Simulation summary

Crystal	Space group	Case	Functional	Remark	Result
Sb6SeS5	P1, triclinic	at 0.5 GPa	DFT-LDA	-	near-Fermi-level density of states (DOS, window half-width ≈ 0.4 eV) 0.143 states/eV per atom
Ag2PdO2	Immm	-1% biaxial strain in the (010) plane	DFT-LDA	-	energy difference ΔE with respect to the unstrained lattice 1.693 meV/atom; mean biaxial stress (tension positive) -2.225 GPa
ordered PbZnS1.5Te0.5	R3m, rhombohedral	same cell size and shape as Pb2Cd2S3Te	GGA-PBEsol	-	directional harmonic mean hole mass ⟨1/mh*⟩⁻¹ 1.308 m_e
BaCoSe2O8	R-3, rhombohedral	spiral magnetic structure, 120° turn angle	LDA+U	-	maximum site-projected spin moment 2.707 Bohr magnetons; ΔE with respect to the parallel-spin start -0.043 meV per Co atom
NbFeIrNi	Pmmm	spins up-up-down	r2SCAN meta-GGA	-	net magnetic moment μ 0.18 Bohr magnetons per atom
Ag4Au5Mn	P2/m, monoclinic	-	GGA-PBEsol	not the ground state	cell volume per atom 16.6 Å^3/atom
α-TeO2	P41212, tetragonal	ε_biax = +1% in the (001) plane	r2SCAN meta-GGA	-	directional harmonic mean hole mass ⟨1/mh*⟩⁻¹ 2.615 m_e; median ħω of optical transitions 6.457 eV; energy difference ΔE with respect to the unstrained lattice 0.534 meV/atom; mean biaxial stress (tension positive) 0.908 GPa
CaZrIrAl	F-43m	-	RPA@r²SCAN	-	formation energy per atom -0.45 eV per atom
Hf2FeCo6	C2/m, monoclinic	-	r2SCAN meta-GGA	-	near-Fermi-level density of states (DOS, window half-width ≈ 0.2 eV) 0.947 states/eV per atom; spin polarisation near the Fermi level -56.81 %; maximum site-projected spin moment 2.497 Bohr magnetons
ScHfSn	P4/nmm	-	LAK	-	near-Fermi-level density of states (DOS, window half-width ≈ 0.2 eV) 0.566 states/eV per atom
CoPtAl2	P21, monoclinic	-	GGA-PBEsol	-	near-Fermi-level density of states (DOS, window half-width ≈ 0.4 eV) 0.630 states/eV per atom; spin polarisation near the Fermi level -24.96 %; maximum site-projected spin moment 0.590 Bohr magnetons
Co5Cu2Al7	Cmmm	-	GGA-PBEsol	-	cell volume per atom 11.7 Å^3/atom
NbIrCuAl	P-43m, cubic	-	rSCAN	doubtful: it includes the strain energy of another functional's geometry	energy relative to the ordered F-43m structure 108.1 meV/atom
Ba2IrNiO6	Fm-3m, cubic	-	r2SCAN meta-GGA	doubtful: the cell isn't fully relaxed	νH 0.266; longitudinal sound velocity vl (polycrystalline) 5.343 km s⁻¹; speed of sound (shear waves, polycrystal) 3.015 km s⁻¹; Debye temperature from elastic wave velocities 424.7 K
Co6HfZr2Si6	C2/m, monoclinic	-	r2SCAN meta-GGA	-	cell parameter a 10.27 Å; b-axis length 3.712 Å; c 11.13 Å; crystallographic density Dx 7.407 g/cm3; average nearest-neighbor distance 2.349 Å; angle between the a and c axes of the conventional cell 111.2 degrees
LaCN2Cl	P21/m, monoclinic	ε_biax = -1.2% in the (001) plane	revTPSS	-	computed energy band gap 3.42 eV
WFeRu6	P4/mmm, tetragonal	shear strain of +2.25% between the [001] and [110] directions	r2SCAN meta-GGA	not the ground state	net magnetic moment μ 0.00 Bohr magnetons per atom
FeCoPd4Pt10	C2/m, monoclinic	-	PET-OMat-S (machine-learned potential)	without LO-TO splitting	highest-frequency Γ mode without LO–TO splitting 202 cm⁻¹
PICl6	P-421m, tetragonal	at 2 GPa	rev-vdW-DF2	-	median ħω of optical transitions 6.506 eV
ordered InAs0.4Sb0.6	Immm, orthorhombic	-	GAM	-	near-Fermi-level density of states (DOS, window half-width ≈ 0.2 eV) 0.649 states/eV per atom
GaNF	C2/m, monoclinic	-	HSE06 hybrid DFT	doubtful	directional harmonic mean hole mass ⟨1/mh*⟩⁻¹ 2.324 m_e
Cu4Al	P213, cubic	ε_biax = +3% in the (001) plane	PBEsol+D3(BJ)	-	R at 589 nm 67.55 %; real part of the complex refractive index at 589 nm 2.378; real part of the complex refractive index at 193 nm 1.065; k at 193 nm 1.782
Cd4SnS2Se3	R-3m	on the lattice of Pb4SnS2Se3	GGA-PBEsol	-	near-Fermi-level density of states (DOS, window half-width ≈ 0.2 eV) 0.147 states/eV per atom
InScSe2	C2/m, monoclinic	-	GGA-PBEsol	doubtful: it relaxed to a cell whose proportions differ from the given one's by over 8%	formation energy per atom -1.15 eV per atom
SnPt2S2Se4	P3m1, trigonal	under uniaxial strain of +1.5% in the [0001] direction, other dimensions fixed	r²SCAN+D3(BJ)	-	energy difference ΔE with respect to the unstrained lattice 0.273 meV/atom; applied uniaxial stress (σ > 0 for tension) 0.382 GPa
MnRuBr6	C2/m, monoclinic	ε_biax = -1.6% in the (010) plane	rev-vdW-DF2	-	near-Fermi-level density of states (DOS, window half-width ≈ 0.2 eV) 0.760 states/eV per atom; spin polarisation near the Fermi level -14.96 %; maximum site-projected spin moment 3.841 Bohr magnetons; energy difference ΔE with respect to the unstrained lattice 2.860 meV/atom; mean biaxial stress (tension positive) -1.089 GPa
CH5NSe2	Pc, monoclinic	at 4 GPa	r²SCAN+D3(BJ)	-	computed energy band gap 0.82 eV
Sr2HfTiO6	P4/mmm	at 5 GPa	HSE06 hybrid DFT	-	photon energy at which the absorption coefficient reaches 10 μm⁻¹ 4.826 eV; R at 589 nm 12.13 %; real part of the complex refractive index at 589 nm 2.069; k at 589 nm 0.000; real part of the complex refractive index at 193 nm 1.949; k at 193 nm 0.745
indium β-alumina (InAl11O17)	-	ε_biax = +2% in the (10-10) plane	GGA-PBEsol	-	lowest ω_opt(Γ) (< 0 if imaginary) 32.96 cm⁻¹; mean high-frequency relative permittivity 3.272; polarization-averaged long-wavelength refractive index 1.809
Mo2WCo5Ni4	Pmm2	at 2 GPa	r2SCAN meta-GGA	-	near-Fermi-level density of states (DOS, window half-width ≈ 0.4 eV) 1.089 states/eV per atom
AgCd2InS4	I-42m, tetragonal	-	revM06	-	computed energy band gap 3.15 eV
PdNiAu6	I4/mmm, tetragonal	ε_biax = +2% in the (001) plane	vdW-DF3-opt1	-	near-Fermi-level density of states (DOS, window half-width ≈ 0.2 eV) 0.427 states/eV per atom